Computed values

Crystal  Symmetry  System  Functional  Result
As2 Ge2 Se5  P-3m1, no. 164  point defect Cu(i)  the study of a defect (r2SCAN+rVV10, against HSE06's band edges)  defect's formation energy in mid-gap, under the growth that favours it 0.70 eV; interstitial's formation energy in mid-gap, from its element 0.36 eV
Ga3 N20 O56 Tc1  I-4, no. 82  -  HSE06  theoretical band gap 1.62 eV
ordered Ta1.75Nb0.25W (100) surface  Immm, no. 71  -  r2SCAN+rVV10  work function 4.93 eV
cubic CsFeO2  -  start: r²SCAN  spin-polarised G₀W₀@r2SCAN  margin from the conduction edge up to the lowest empty d level by G0W0 from r2SCAN 0.00 eV